Simulation summary

| crystal | space group | system | theory | remark | result |
|---|---|---|---|---|---|
| Bi3SbSe6 | #11 | - | r²SCAN+rVV10 | - | formation enthalpy -0.4 eV/atom |
| ThAl12 | #139 | (321) surface | r²SCAN | - | surface formation energy 1.0 J/m² |
| Cr2Ru | #227 | (100) surface | r²SCAN | - | vacuum work function 3.9 eV |
| MnFe3Si4 | #146 | - | GGA-PBEsol | the magnetic order is undecided | magnetization M 0.1 μB per atom |
| SrScNi | Cmcm | - | r²SCAN | - | magnetization M 0.0 μB per atom |
| LaNi2Si | #63 | (110) surface, non-spin-polarized | r²SCAN | - | surface formation energy 1.4 J/m² |
| BaAg5 | #191 | (11-21) surface | r²SCAN | - | vacuum work function 3.2 eV |
| ReOs | P-6m2 | - | r²SCAN | - | ρ_calc 21.82 g cm⁻³; formation energy with respect to competing phases 12 meV atom⁻¹; energy of cohesion 7.92 eV/atom; total density of states (TDOS) at EF 0.61 per eV per atom |
| CaV3O8 | P21/m | element: O | r²SCAN+U | - | O vacancy formation energy E_vac at the surface 2.29 eV |
| CuMgInTe3 | #8 | - | r²SCAN | - | V/N 32 A^3/atom |
| FeW23N48 | #21 | - | r²SCAN | - | formation enthalpy -0.2 eV/atom |
| MgIn2GeN4 | #121 | (110) surface | band alignment (HSE06, as a correction to r²SCAN+rVV10) | - | HSE06 min(CBO, VBO) vs. InP -0.05 eV; HSE06 hole injection barrier from InP at the lowest-energy surface 0.50 eV; conduction-band discontinuity with respect to InP (HSE06 hybrid functional, lowest-energy surface) -0.05 eV |
| BiZrO4 | P-1 | (01-1) surface | HSE06, as a correction to r²SCAN | - | ionization energy I from DFT-HSE06 6.68 eV; EA (HSE06) 4.43 eV |
| AcVO3 | #74 | - | r²SCAN+U | - | largest atom-resolved magnetic moment 1.50 μ_B; μ_0M_s 0.00 T; energy advantage of parallel spin alignment over the best alternative arrangement -31.6 meV per magnetic atom |
| InAl2As3 | #9 | Li at the In position | a hydrogen-like model (on r²SCAN+rVV10's band mass) | a hydrogen-like estimate | acceptor CTL w.r.t. VBM 0.04 eV; depth ΔE of the deepest defect level from the closer of Ec and Ev 0.17 eV |
| Cd5Te4Se | P3m1 | interstitial B | r²SCAN+rVV10 | - | net spin moment change of the simulation cell after inserting one boron atom 0.00 μ_B |
| HgZn2S3 | #43 | - | r²SCAN | - | ρ_calc 5.51 g cm⁻³; formation energy with respect to competing phases 21 meV atom⁻¹; energy of cohesion 2.76 eV/atom |
| Ta3Al2N | #213 | (210) surface | r²SCAN | - | surface formation energy 2.5 J/m² |
| Ba5Ga6O14 | Cmc21 | interstitial Si | r²SCAN | with the framework broken | binding energy of an extra silicon atom to the host lattice -0.99 eV |
| KTbPdO3 | #12 | - | G0W0@r²SCAN | 4f levels left out | minimum direct G0W0 band gap (r2SCAN starting point) 2.98 eV; smallest vertical gap minus band gap by single-shot GW on r2SCAN orbitals 0.43 eV |
| V6CoNi | #200 | (312) surface, non-spin-polarized | r²SCAN | - | vacuum work function 4.0 eV |
| Co5Ga6 | #71 | (011) surface, non-spin-polarized | GGA-PBEsol | - | surface formation energy 1.9 J/m² |
| YZn8Sc15O32 | #166 | - | HSE | - | V/N 12 A^3/atom |
| RbInTe2 | I4/mcm | - | HSE | - | V/N 38 A^3/atom |